Calculated properties

Formula	Space group	Case	Functional	Remark	ω_max(Γ) [cm^-1]
CCuNb2	No. 166	constrained to the Nb2AuC lattice	r2SCAN	without LO-TO splitting	602
CMgSc2	No. 166	-	HSE12s	without LO-TO splitting	499
MgAlIn2	I-4m2	-	r2SCAN	without LO-TO splitting	196
Zr5Ta	P-62m	-	EAM (force field)	without LO-TO splitting	198
AlNi2Pd	No. 123	at 5 GPa	EAM (force field)	without LO-TO splitting	323
Cd3MgS4	No. 160	biaxial ε_∥ = -4.5%, (10-10) plane	PET-OMAD-S (machine-learned potential)	without LO-TO splitting	379
Cd2Cs2SnTe4	No. 12	-	PET-OMat-S (machine-learned potential)	without LO-TO splitting	153
RbMg4P2As	P4/mmm	-	HSE06	without LO-TO splitting	355